Computed values

DFT-r2SCAN gives the (311) facet of SrTa$_2$H$_6$ (Fd$\bar{3}$m) a specific surface energy of 1.04 J m⁻².
r2SCAN+rVV10 predicts that the (113) facet of CsNdTe$_4$ (P4/nbm) has a specific surface energy of 0.46 J m⁻².
DFT-r2SCAN predicts that the (102) facet of YPaOs (Pnma) has a specific surface energy of 1.39 J m⁻².
r2SCAN+rVV10 gives the (10$\bar{1}$0) facet of NaFeSe$_2$ (R3) (remark: may be polar) a specific surface energy of 0.54 J m⁻².
DFT-r2SCAN predicts that the (110) facet of Zr$_3$FeCo$_8$Al$_4$ (Pm$\bar{3}$m) has a specific surface energy of 2.23 J m⁻².
DFT-r2SCAN predicts that the (011) surface of Fe6SiB (P21/m) has a specific surface energy of 2.14 J m⁻².
r2SCAN+rVV10 gives the (11-22) surface of Tl2In2Se3 (P-62m) a specific surface energy of 0.44 J m⁻².
r2SCAN+rVV10 gives the (10$\bar{1}$4) facet of Cs$_4$HgP$_2$ (R$\bar{3}$m) a specific surface energy of 0.29 J m⁻².